Calculated properties

Task: estimate the ωB97X-D3(BJ) result for gaseous ScCp2(SH)⁺ (doublet, cation of: bis(cyclopentadienyl)(sulfanyl)scandium).
Answer: highest Hirshfeld spin population on one cyclopentadienyl ligand 0.28 and Hirshfeld spin population on the hydrosulfido ligand 0.67